Simulation summary

We ran r2SCAN+U on Cu₃Ni₄O₁₂Zr (Im3̄) and found that its V/N is 9.2 Å³/atom.